{"compound": "a-C:H (36 at.% H, C96H54)", "system": "one H2O molecule, at one cell's bottleneck, in a ring of 21 C atoms, centred 1.31 Å from the nearest atom of the undisturbed glass, closest contact H to C 1.73 Å, at the transition state", "method": "r2SCAN+rVV10", "remark": "the glass is a bond-switching model; for the intact gas, which may also react with the glass", "net AIM charge on the molecule [e]": -0.04, "greatest distance between bonded atoms of the molecule [Å]": 0.970, "maximum host-atom displacement [Å]": 0.81, "glass deformation energy E_def [eV]": 0.57}
{"compound": "amorphous hydrogenated silicon nitride (SiN:H) with 20 atomic percent hydrogen (simulation cell Si44N62H26)", "system": "one H2 molecule, most favorable site in one cell, center to nearest glass atom 2.2 Å before insertion, shortest contact after insertion 2.15 Å for H–H, no thermal motion", "method": "r2SCAN+rVV10", "remark": "the glass is a bond-switching model", "net AIM charge on the molecule [e]": -0.02, "separation of the bonded atoms in the molecule [Å]": 0.747, "maximum host-atom displacement [Å]": 0.11, "glass deformation energy E_def [eV]": 0.02}
{"compound": "amorphous SiOCN containing 11 atomic percent hydrogen (modeled as Si40O40N18C10H14)", "system": "one H2 molecule, most favorable site in one cell, center to nearest glass atom 2.33 Å before insertion, shortest contact after insertion 2.34 Å for H–H, no thermal motion", "method": "r2SCAN+rVV10", "remark": "the glass is a bond-switching model", "net AIM charge on the molecule [e]": 0.00, "separation of the bonded atoms in the molecule [Å]": 0.748, "maximum host-atom displacement [Å]": 0.03, "glass deformation energy E_def [eV]": 0.00}
{"compound": "low-density amorphous SiO2", "system": "one N2 molecule, at the top of the barrier for crossing a ring of 9 Si and 9 O at one periodic cell's bottleneck, centred 2.59 Å from the nearest atom of the undisturbed structure, closest gas–glass contact N–O 2.79 Å", "method": "r2SCAN+rVV10", "remark": "the glass is a bond-switching model; one of the path's saddles is unconfirmed, so the barrier may be too low", "net AIM charge on the molecule [e]": 0.00, "separation of the bonded atoms in the molecule [Å]": 1.112, "maximum host-atom displacement [Å]": 0.19, "glass deformation energy E_def [eV]": 0.06}
{"compound": "amorphous Ta2O5", "system": "one H2O molecule, at one cell's lowest site, centred 2.3 Å from the nearest atom of the undisturbed glass, closest contact H to O 1.75 Å, at rest", "method": "r2SCAN+rVV10", "remark": "a learned potential made the glass; for the intact gas, which may also react with the glass", "net AIM charge on the molecule [e]": 0.03, "greatest distance between bonded atoms of the molecule [Å]": 0.991, "maximum host-atom displacement [Å]": 0.37, "glass deformation energy E_def [eV]": 0.57}
{"compound": "porous organosilicate glass (SiCOH) with two methyl groups to three Si (modelled as Si27C18O45H54)", "system": "one CO2 molecule, at one cell's lowest site, centred 2.83 Å from the nearest atom of the undisturbed glass, closest contact O to H 2.72 Å, at rest", "method": "r2SCAN+rVV10", "remark": "the glass is a bond-switching model", "net AIM charge on the molecule [e]": -0.03, "greatest distance between bonded atoms of the molecule [Å]": 1.170, "maximum host-atom displacement [Å]": 0.27, "glass deformation energy E_def [eV]": 0.01}
{"compound": "amorphous SiC:H dielectric whose H atomic fraction is 42% (represented by Si40C44H60)", "system": "one HF molecule, TS at the bottleneck of a single cell, center 1.13 Å from the nearest atom of the guest-free glass, closest contact d(H···H) = 1.68 Å", "method": "r2SCAN+rVV10", "remark": "the glass is a bond-switching model", "net AIM charge on the molecule [e]": -0.05, "separation of the bonded atoms in the molecule [Å]": 0.945, "maximum host-atom displacement [Å]": 1.02, "glass deformation energy E_def [eV]": 0.59}
{"compound": "amorphous Si36F8O68 representing fluorosilicate glass (SiOF) with 7 at.% F", "system": "one Cl2 molecule, at the top of the barrier for crossing a ring of 8 Si and 8 O at one periodic cell's bottleneck, centred 2.44 Å from the nearest atom of the undisturbed structure, closest gas–glass contact Cl–O 2.84 Å", "method": "r2SCAN+rVV10", "remark": "the glass is a bond-switching model", "net AIM charge on the molecule [e]": 0.00, "separation of the bonded atoms in the molecule [Å]": 1.974, "maximum host-atom displacement [Å]": 0.53, "glass deformation energy E_def [eV]": 0.59}